DFT results

At the hybrid DFT (HSE06) level, Pd_Al in aluminium antimonide (AlSb) (F-43m, cubic) shows a most positive stable charge of 1 e.
At the hybrid DFT (HSE06) level, La_Al in ordered Ga₀.₇₅Al₀.₂₅P (P-43m, cubic) (an ordered alloy) (remark: a charge may not be stable) shows a most positive stable charge of 1 e and a lowest stable net charge of 0.00 e.
According to DD-RSH-CAM, vanadium (V, which isn't a vacancy) on Al's site in MgAl2O4 spinel (Fd-3m) (remark: this method missed its lab check) has a most positive stable charge of 2 e and a lowest stable net charge of -1 e.
At the hybrid DFT (HSE06) level, Bi_Ti in rhombohedral barium titanium oxide (remark: this method missed its lab check) shows a most positive stable charge of 1 e and a lowest stable net charge of -1 e.
At the DD-RSH-CAM level, Tiᵢ in ordered Mg₀.₇₅Cd₀.₂₅Te (P-43m, cubic) (an ordered alloy) (remark: a lower state may be missing; a further charge may be stable; this method missed its lab check) shows a most positive stable charge of 2 e and a lowest stable net charge of 0.00 e.
According to hybrid DFT (HSE06), N_Te in Bi₃SbTe₆ (R-3m, rhombohedral) (an ordered alloy, on the 6c site with 3 Bi neighbours at a mean 3.07 Å) (remark: a lower state may be missing; this method missed its lab check) has a most positive stable charge of 0.00 e and a lowest stable net charge of -1 e.
According to hybrid DFT (HSE06), Mg_Sc in cubic scandium(III) oxide (Ia-3, cubic) (on the 24d site with 6 O neighbours at a mean 2.12 Å) (remark: a further charge may be stable; not checked against measurements) has a most positive stable charge of 1 e.
At the DD-RSH-CAM level, Fe on Ti's site in Pb2ZrTiO6 (R3m) (remark: this method missed its lab check) shows a most positive stable charge of 1 e.
According to DD-RSH-CAM, Ni_As in monoclinic arsenic(III) telluride (on the 4i site with 6 Te neighbours at a mean 2.88 Å) (remark: a further charge may be stable; this method missed its lab check) has a most positive stable charge of 0.00 e and a lowest stable net charge of -1 e.
According to DD-RSH-CAM, Cd_Mo in 2H-molybdenum(IV) selenide (remark: a charge may not be stable) has a most positive stable charge of 1 e and a lowest stable net charge of -2 e.
At the DD-RSH-CAM level, Au on Pb's site in tetragonal PbTiO3 (P4mm) (remark: this method missed its lab check) shows a most positive stable charge of 1 e and a lowest stable net charge of -1 e.
According to DD-RSH-CAM, Gd_Al in Al₇BN₈ (Cm, monoclinic) (an ordered alloy, on the 4b site with 4 N neighbours at a mean 1.90 Å) (remark: a further charge may be stable) has a most positive stable charge of 2 e.
At the r2SCAN+rVV10 with HSE06 band edges level, Br_S in ordered GeSe₀.₇₅S₀.₂₅ (P-1, triclinic) (an ordered alloy) (remark: a further charge may be stable; this method missed its lab check) shows a most positive stable charge of 1 e and a lowest stable net charge of 0.00 e.
According to DD-RSH-CAM, Ta on Zn's site in Zn4SeS3 (P-43m) (an ordered alloy) has a most positive stable charge of 3 e and a lowest stable net charge of -1 e.
According to hybrid DFT (HSE06), Ti_Ge in ordered Ge₀.₂₅Si₀.₇₅ (P-4m2, tetragonal) (an ordered alloy) (remark: this method missed its lab check) has a most positive stable charge of 0.00 e and a lowest stable net charge of -1 e.
At the r2SCAN with HSE06 band edges level, B on Sb's site in Al8SbAs7 (F-43m) (an ordered alloy) (remark: a further charge may be stable) shows a most positive stable charge of 0.00 e and a lowest stable net charge of -2 e.
At the hybrid DFT (HSE06) level, Rh_Mo in 2H-molybdenum(IV) telluride (P6₃/mmc, hexagonal) (remark: a charge may not be stable; a further charge may be stable) shows a most positive stable charge of 1 e.
According to r2SCAN with HSE06 band edges, Se on O's site in ceria (CeO2) (Fm-3m) (remark: a further charge may be stable) has a most positive stable charge of 6 e and a lowest stable net charge of 0.00 e.
According to DD-RSH-CAM, Taᵢ in luzonite Ga₀.₇₅Al₀.₂₅As (P-43m, cubic) (an ordered alloy) (remark: a lower state may be missing; this method missed its lab check) has a most positive stable charge of 2 e and a lowest stable net charge of -1 e.
According to r2SCAN with HSE06 band edges, Si_Al in ordered Ga₀.₈₇₅Al₀.₁₂₅As (F-43m, cubic) (an ordered alloy) (remark: this method missed its lab check) has a most positive stable charge of 1 e and a lowest stable net charge of 0.00 e.
According to r2SCAN with HSE06 band edges, Ta_Al in ordered In₀.₂₅Al₀.₇₅As (P-43m, cubic) (an ordered alloy) has a most positive stable charge of 2 e and a lowest stable net charge of 0.00 e.
According to r2SCAN+rVV10 with HSE06 band edges, Hᵢ in BiSbTe₃ (P2/m, monoclinic) (an ordered alloy) (remark: a charge may not be stable; a lower state may be missing; a further charge may be stable; this method missed its lab check) has a most positive stable charge of 1 e and a lowest stable net charge of -1 e.
At the DD-RSH-CAM level, vanadium (V, which isn't a vacancy) on Ga's site in alpha-Ga2O3 (R-3c) (remark: this method missed its lab check) shows a most positive stable charge of 2 e and a lowest stable net charge of -1 e.
According to hybrid DFT (HSE06), Au_Cd in wurtzite cadmium(II) selenide (remark: a further charge may be stable) has a most positive stable charge of 0.00 e and a lowest stable net charge of -1 e.